BaCeO3 (barium cerate) [R-3] was studied in PBEsol, harmonic, where its lowest Γ-point optical phonon frequency (PBEsol, negative if imaginary) equals 97 cm⁻¹, its GGA-PBEsol frequency of the top Gamma-point phonon excluding the LO shift equals 546 cm⁻¹, its lowest cell-doubling zone-boundary phonon frequency from PBEsol (imaginary frequencies given as negative) equals 25 cm⁻¹, its largest imaginary phonon frequency from PBEsol (shown as negative, 0 if none) equals 0 cm⁻¹, its maximum lattice vibrational frequency at the PBEsol level equals 553 cm⁻¹ and its PBEsol mean phonon frequency ⟨ω⟩ equals 243 cm⁻¹. Y2LuO4I [Cmc21] was studied in PBEsol, harmonic, where its lowest Γ-point optical phonon frequency (PBEsol, negative if imaginary) equals 53 cm⁻¹, its GGA-PBEsol frequency of the top Gamma-point phonon excluding the LO shift equals 573 cm⁻¹, its lowest cell-doubling zone-boundary phonon frequency from PBEsol (imaginary frequencies given as negative) equals 33 cm⁻¹, its largest imaginary phonon frequency from PBEsol (shown as negative, 0 if none) equals 0 cm⁻¹, its maximum lattice vibrational frequency at the PBEsol level equals 618 cm⁻¹ and its PBEsol mean phonon frequency ⟨ω⟩ equals 278 cm⁻¹. Within PBEsol, harmonic, BaCa2As2 [P-3m1] is found to have a lowest Γ-point optical phonon frequency (PBEsol, negative if imaginary) of 76 cm⁻¹, a GGA-PBEsol frequency of the top Gamma-point phonon excluding the LO shift of 205 cm⁻¹, a lowest cell-doubling zone-boundary phonon frequency from PBEsol (imaginary frequencies given as negative) of 49 cm⁻¹, a largest imaginary phonon frequency from PBEsol (shown as negative, 0 if none) of 0 cm⁻¹, a maximum lattice vibrational frequency at the PBEsol level of 233 cm⁻¹ and a PBEsol mean phonon frequency ⟨ω⟩ of 132 cm⁻¹. SnIrHf [F-43m] was studied in PBEsol, harmonic, where its lowest Γ-point optical phonon frequency (PBEsol, negative if imaginary) equals 140 cm⁻¹, its GGA-PBEsol frequency of the top Gamma-point phonon excluding the LO shift equals 158 cm⁻¹, its lowest cell-doubling zone-boundary phonon frequency from PBEsol (imaginary frequencies given as negative) equals 68 cm⁻¹, its largest imaginary phonon frequency from PBEsol (shown as negative, 0 if none) equals 0 cm⁻¹, its maximum lattice vibrational frequency at the PBEsol level equals 175 cm⁻¹ and its PBEsol mean phonon frequency ⟨ω⟩ equals 123 cm⁻¹. Within PBEsol, harmonic, ReTiLiO6 [P312] (element: Li) is found to have a lowest Γ-point optical phonon frequency (PBEsol, negative if imaginary) of -154 cm⁻¹, a GGA-PBEsol frequency of the top Gamma-point phonon excluding the LO shift of 803 cm⁻¹, a lowest cell-doubling zone-boundary phonon frequency from PBEsol (imaginary frequencies given as negative) of -139 cm⁻¹, a largest imaginary phonon frequency from PBEsol (shown as negative, 0 if none) of -154 cm⁻¹ and a maximum lattice vibrational frequency at the PBEsol level of 806 cm⁻¹. Within PBEsol, harmonic, PmPd6Bi [Fm-3m] is found to have a lowest Γ-point optical phonon frequency (PBEsol, negative if imaginary) of 53 cm⁻¹, a GGA-PBEsol frequency of the top Gamma-point phonon excluding the LO shift of 180 cm⁻¹, a lowest cell-doubling zone-boundary phonon frequency from PBEsol (imaginary frequencies given as negative) of 51 cm⁻¹, a largest imaginary phonon frequency from PBEsol (shown as negative, 0 if none) of 0 cm⁻¹, a maximum lattice vibrational frequency at the PBEsol level of 180 cm⁻¹ and a PBEsol mean phonon frequency ⟨ω⟩ of 112 cm⁻¹. Th2OsN4 [I4/mmm] was studied in PBEsol, harmonic, where its lowest Γ-point optical phonon frequency (PBEsol, negative if imaginary) equals 92 cm⁻¹, its GGA-PBEsol frequency of the top Gamma-point phonon excluding the LO shift equals 660 cm⁻¹, its lowest cell-doubling zone-boundary phonon frequency from PBEsol (imaginary frequencies given as negative) equals 49 cm⁻¹, its largest imaginary phonon frequency from PBEsol (shown as negative, 0 if none) equals 0 cm⁻¹, its maximum lattice vibrational frequency at the PBEsol level equals 820 cm⁻¹ and its PBEsol mean phonon frequency ⟨ω⟩ equals 329 cm⁻¹. Within PBEsol, harmonic, NiB (nickel monoboride) [I4/mmm] is found to have a lowest Γ-point optical phonon frequency (PBEsol, negative if imaginary) of 185 cm⁻¹, a GGA-PBEsol frequency of the top Gamma-point phonon excluding the LO shift of 947 cm⁻¹, a lowest cell-doubling zone-boundary phonon frequency from PBEsol (imaginary frequencies given as negative) of 3 cm⁻¹, a largest imaginary phonon frequency from PBEsol (shown as negative, 0 if none) of -39 cm⁻¹ and a maximum lattice vibrational frequency at the PBEsol level of 947 cm⁻¹.